Simulation summary

amorphous InGaZnO4 (cooled at 270 K/ps), H atom (neighbours Zn at 1.66 Å (which has 3 O), Zn at 1.71 Å (3 O); nearest O at 2.58 and 2.72 Å) at an O vacancy holding one H (charge +1; as H on metal; the missing O was bonded to 2 In and 2 Zn; nearest metals Zn at 1.8 Å, Zn at 1.8 Å, In at 2.6 Å, In at 2.7 Å and Ga at 2.8 Å) by r2SCAN (remark: such values missed their lab check, which had only other elements; a learned potential made the glass) -> C_Q (e²qQ/h) of ²H 0.050 MHz, electric field gradient asymmetry parameter 0.64